DFT results

PBEsol run on CaMgAuAl (C2/m) finished: density of electronic states g(E) within roughly 0.2 eV on either side of the Fermi level = 0.439 states/eV per atom
PBEsol run on MoCr (Cmmm), (010) surface, d_slab = 12.8 Å finished: density of electronic states g(E) within roughly 0.2 eV on either side of the Fermi level = 0.826 states/eV per atom
PBEsol run on SrAgCu₂ (R3m), (112̄0) surface, d_slab = 6.4 Å finished: density of electronic states g(E) within roughly 0.2 eV on either side of the Fermi level = 0.398 states/eV per atom
optB88-vdW run on Hf₂Ta₂NbC₅ (I4/mmm) finished: density of electronic states g(E) within roughly 0.2 eV on either side of the Fermi level = 0.303 states/eV per atom
GAM run on CrRh₂ (P6₃/mmc), (101̄0) surface, d_slab = 4.6 Å (remark: doubtful) finished: density of electronic states g(E) within roughly 0.2 eV on either side of the Fermi level = 1.359 states/eV per atom, spin polarisation of the electronic states near the Fermi level = 2.63 %, maximum site-projected spin moment = 2.788 Bohr magnetons
PBEsol run on VFePtPd (I4̄m2) (remark: doubtful) finished: density of electronic states g(E) within roughly 0.2 eV on either side of the Fermi level = 0.910 states/eV per atom, Fermi-surface average of vF = 2.750 10⁵ m/s, spin polarisation of the electronic states near the Fermi level = -60.33 %, Hill-averaged shear modulus GH = 95.30 GPa, VRH Young's modulus = 249.4 GPa, elastic stiffness coefficient c11 = 282.7 GPa
r2SCAN run on Y₄RuIr₂ (R3̄m) finished: density of electronic states g(E) within roughly 0.2 eV on either side of the Fermi level = 0.470 states/eV per atom
r2SCAN run on Nb₂MoGe₆ (C222), (001) surface, d_slab = 6.7 Å finished: density of electronic states g(E) within roughly 0.2 eV on either side of the Fermi level = 0.825 states/eV per atom
OFR2 run on TiVWMn (F4̄3m) finished: density of electronic states g(E) within roughly 0.2 eV on either side of the Fermi level = 1.148 states/eV per atom, Fermi-surface average of vF = 3.693 10⁵ m/s
LDA run on ScPt₂Zn₂Ga₂ (R3̄m), (0001) surface, d_slab = 20.7 Å finished: density of electronic states g(E) within roughly 0.2 eV on either side of the Fermi level = 0.453 states/eV per atom
r2SCAN+D3(BJ)-ATM run on LaO₃ (Cmcm), (001) surface, d_slab = 10.4 Å finished: density of electronic states g(E) within roughly 0.2 eV on either side of the Fermi level = 0.255 states/eV per atom
r2SCAN run on SrPtAl₂Si (I4mm), (100) surface, d_slab = 8.4 Å finished: density of electronic states g(E) within roughly 0.2 eV on either side of the Fermi level = 0.294 states/eV per atom
PBEsol run on UFeSi (Pnma), (010) surface, d_slab = 3.8 Å finished: density of electronic states g(E) within roughly 0.2 eV on either side of the Fermi level = 1.529 states/eV per atom
r2SCAN+SOC run on Au2AgZn4 (R-3m), (10-11) surface, 3.7 Å film finished: density of electronic states g(E) within roughly 0.2 eV on either side of the Fermi level = 0.276 states/eV per atom
HSE06 run on FeNi₆ (R3̄) finished: density of electronic states g(E) within roughly 0.2 eV on either side of the Fermi level = 0.319 states/eV per atom, spin polarisation of the electronic states near the Fermi level = -36.37 %, maximum site-projected spin moment = 3.426 Bohr magnetons
HSE06 run on Ga₇Al₃ (C2/m), (100) surface, d_slab = 22.2 Å (remark: doubtful) finished: density of electronic states g(E) within roughly 0.2 eV on either side of the Fermi level = 0.307 states/eV per atom
r2SCAN+rVV10 run on YNiAl₃ (Pnma), (010) surface, d_slab = 8.0 Å finished: density of electronic states g(E) within roughly 0.2 eV on either side of the Fermi level = 0.516 states/eV per atom
vdW-DF2 run on PtPd₂Cu (Cmcm), (110) surface, d_slab = 10.8 Å (remark: doubtful) finished: density of electronic states g(E) within roughly 0.2 eV on either side of the Fermi level = 1.391 states/eV per atom
HSE06 run on MnCoGe (P-62m), (10-10) surface, 21.0 Å film finished: density of electronic states g(E) within roughly 0.2 eV on either side of the Fermi level = 0.161 states/eV per atom, spin polarisation of the electronic states near the Fermi level = 64.95 %, maximum site-projected spin moment = 4.019 Bohr magnetons
PBEsol run on U₂Ni₃Al (P6₃/mmc), (101̄0) surface, d_slab = 13.4 Å finished: density of electronic states g(E) within roughly 0.2 eV on either side of the Fermi level = 1.891 states/eV per atom, spin polarisation of the electronic states near the Fermi level = 28.25 %, maximum site-projected spin moment = 1.214 Bohr magnetons
HSE06 run on TaAu₅ (P4/mmm) finished: density of electronic states g(E) within roughly 0.2 eV on either side of the Fermi level = 0.355 states/eV per atom
r2SCAN run on BaSrCuGe (R3m) finished: density of electronic states g(E) within roughly 0.2 eV on either side of the Fermi level = 0.671 states/eV per atom, Fermi-surface average of vF = 3.128 10⁵ m/s
HSE06 run on Mg3La3Ir2Au (P-62m), (10-10) surface, 13.1 Å film finished: density of electronic states g(E) within roughly 0.2 eV on either side of the Fermi level = 0.478 states/eV per atom
WC+SOC run on Ti₃GaAl₂, film with its surfaces parallel to the (100) planes, ~8 Å slab cut parallel to {112} of the tetragonal parent structure, with In occupying the outermost Al sites finished: density of electronic states g(E) within roughly 0.2 eV on either side of the Fermi level = 1.239 states/eV per atom